DFT results

We ran PBEsol on SbTaO$_4$ (Cmmm, No. 65) (remark: doubtful) and found that its orientationally averaged effective hole mass (harmonic average) is 1.365 m₀.
We ran SCAN on KPb2Br5 (I4/mcm) and found that its orientationally averaged effective hole mass (harmonic average) is 1.391 m₀.
When bütschliite K$_2$CaC$_2$O$_6$ (biaxially strained by -1.5% in the (0001) plane) is calculated with mBJ (remark: doubtful), the orientationally averaged effective hole mass (harmonic average) is 2.829 m₀.
We ran PBE on ordered Ga$_{0.5}$Al$_{0.5}$BN$_2$ (P1, No. 1) (P1 ordered phase, 58% dissimilar pairs) and found that its orientationally averaged effective hole mass (harmonic average) is 2.080 m₀.
When Sn3GeSi2N8 (C2) (-0.8% uniaxial strain along [010]) is calculated with PBE, the orientationally averaged effective hole mass (harmonic average) is 1.589 m₀, the energy difference ΔE with respect to the unstrained lattice is 0.312 meV per atom and the σ$_{uniaxial}$ (tensile > 0) is -0.923 GPa.
When Al4GaInP6 (C222) (+1.5% [010] uniaxial strain, lateral dimensions fixed) is calculated with WC, the orientationally averaged effective hole mass (harmonic average) is 0.291 m₀.
We ran r2SCAN on Zn2SeTe (P3m1) and found that its orientationally averaged effective hole mass (harmonic average) is 0.268 m₀.
We ran PBE on MgZnSe2 (R-3m) (+1% uniaxial strain along [0001]) (remark: doubtful: the gap is so narrow that the bands may be inverted) and found that its orientationally averaged effective hole mass (harmonic average) is 0.590 m₀.
We ran PBE on Pb$_2$ZrSnO$_6$ (Cm, No. 8) (remark: doubtful) and found that its orientationally averaged effective hole mass (harmonic average) is 1.776 m₀.
We ran LDA on LiAg3H4F8 (R-3m) (at 3 GPa) (remark: doubtful) and found that its orientationally averaged effective hole mass (harmonic average) is 8.156 m₀.
We ran LDA+U on SnZnO2 (P4mm) and found that its orientationally averaged effective hole mass (harmonic average) is 1.160 m₀.
We ran PBEsol on titanium orthosilicate (I4$_1$md, No. 109) (biaxially strained by +1.5% in the (100) plane) and found that its orientationally averaged effective hole mass (harmonic average) is 1.601 m₀.
We ran PW91 on Ga2AlN3 (P3m1) (+1.5% uniaxial strain along [11-20]) and found that its orientationally averaged effective hole mass (harmonic average) is 0.467 m₀, its energy difference ΔE with respect to the unstrained lattice is 2.176 meV per atom and its σ$_{uniaxial}$ (tensile > 0) is 3.936 GPa.
When YInAl2O6 (R32) is calculated with PBEsol, the orientationally averaged effective hole mass (harmonic average) is 0.743 m₀.
We ran PBEsol on ZnSiO3 (Ibam) (+0.75% uniaxial strain along [100]) and found that its orientationally averaged effective hole mass (harmonic average) is 1.611 m₀, its energy difference ΔE with respect to the unstrained lattice is 0.130 meV per atom and its σ$_{uniaxial}$ (tensile > 0) is 0.339 GPa.
We ran PBE on thortveitite-type indium disilicate (biaxially strained by +0.75% in the (100) plane) (remark: doubtful) and found that its orientationally averaged effective hole mass (harmonic average) is 2.175 m₀.